First-principles data

rutile SnO2 (space group P4_2/mnm, tetragonal), nickel-for-tin substitution, neutral, 1e20 defects/cm³, 300 K, relaxation-time approximation; PBEsol (partly with r2SCAN force constants) + T-matrix and Boltzmann transport (remark: the same calculation in r2SCAN missed its lab check); phonon frequency f_50 at 50% of the accumulated κ_ph: 2.6 THz; phonon mean free path at 50% cumulative thermal conductivity: 69 nm